Formula	Symmetry	Functional	Remark	Result
Cr2GeMnS6	#146	DFT (r2SCAN)	-	elastic constant C11 160 GPa; elastic constant C12 58.6 GPa; elastic constant C13 59.7 GPa; elastic constant C33 150 GPa; elastic constant C44 57.2 GPa; elastic constant C14 -9.0 GPa
CrMn3Sc2	#5	DFT (r2SCAN)	-	elastic constant C44 44.1 GPa; elastic constant C55 46.5 GPa; elastic constant C66 51.6 GPa; elastic constant C15 -0.1 GPa; elastic constant C25 -1.9 GPa; elastic constant C35 9.1 GPa
Au4Ba7Rh	#8	DFT (r2SCAN)	-	elastic constant C46 1.3 GPa
BBa2Ir2Si2	#12	DFT (r2SCAN)	-	elastic constant C44 35.5 GPa; elastic constant C55 29.6 GPa; elastic constant C66 29.0 GPa; elastic constant C15 2.3 GPa; elastic constant C25 7.2 GPa; elastic constant C35 -9.8 GPa
C5Cl2La4	#12	DFT (r2SCAN)	-	elastic constant C11 103 GPa; elastic constant C12 23.8 GPa; elastic constant C13 52.0 GPa; elastic constant C22 104 GPa; elastic constant C23 41.4 GPa; elastic constant C33 75.9 GPa
AgSe4Te	#13	r2SCAN+rVV10	-	elastic constant C46 1.8 GPa
BaBiCoO4	#2	r2SCAN+U	-	elastic constant C45 5.9 GPa; elastic constant C46 -0.5 GPa; elastic constant C56 -6.7 GPa
CaMn4Si4Zr	#123	DFT (r2SCAN)	-	elastic constant C11 205 GPa; elastic constant C12 109 GPa; elastic constant C13 76.1 GPa; elastic constant C33 218 GPa; elastic constant C44 99.3 GPa; elastic constant C66 115 GPa
Ba2F8Nb	#8	DFT (r2SCAN)	-	elastic constant C44 34.3 GPa; elastic constant C55 35.4 GPa; elastic constant C66 37.1 GPa; elastic constant C15 -9.1 GPa; elastic constant C25 -2.5 GPa; elastic constant C35 -6.9 GPa
GaIn2Sr2	#12	DFT (r2SCAN)	-	elastic constant C44 35.1 GPa; elastic constant C55 23.6 GPa; elastic constant C66 22.4 GPa; elastic constant C15 -5.3 GPa; elastic constant C25 7.7 GPa; elastic constant C35 -3.7 GPa
Al2GeO	I-42d	DFT (r2SCAN)	elastically unstable	elastic constant C11 71.6 GPa; elastic constant C12 136 GPa; elastic constant C13 75.1 GPa; elastic constant C33 180 GPa; elastic constant C44 39.3 GPa; elastic constant C66 53.4 GPa
AgSnZr2	#123	DFT (r2SCAN)	-	elastic constant C11 133 GPa; elastic constant C12 87.1 GPa; elastic constant C13 101 GPa; elastic constant C33 145 GPa; elastic constant C44 73.9 GPa; elastic constant C66 17.9 GPa
La2Mo3O12	#15	DFT (r2SCAN)	-	elastic constant C44 29.7 GPa; elastic constant C55 24.9 GPa; elastic constant C66 29.2 GPa; elastic constant C15 7.2 GPa; elastic constant C25 0.8 GPa; elastic constant C35 -10.8 GPa
Al3Cu2Hf3Ir	#189	DFT (r2SCAN)	-	elastic constant C11 241 GPa; elastic constant C12 96.1 GPa; elastic constant C13 122 GPa; elastic constant C33 218 GPa; elastic constant C44 112 GPa
TiTa2V2B6	Cmmm	DFT (r2SCAN)	-	elastic constant C44 236 GPa; elastic constant C55 277 GPa; elastic constant C66 231 GPa
Au3Ga3Sr	#59	DFT (r2SCAN)	-	elastic constant C11 134 GPa; elastic constant C12 76.8 GPa; elastic constant C13 57.2 GPa; elastic constant C22 95.8 GPa; elastic constant C23 52.5 GPa; elastic constant C33 136 GPa